Calculated properties

Task: estimate the HSE06@PBE result for rock-salt magnesium oxide (biaxial ε_∥ = -1.2%, (111) plane).
Answer: calculated band gap 6.41 eV
Experimentally, unstrained MgO (rock-salt, Fm-3m) has a band gap of 7.8 eV (approximate).

Task: estimate the DFT (r2SCAN) result for Ge₇Si [P3m1] (-1.5% [112̄0] uniaxial strain).
Answer: volume 22.3 Å³ per atom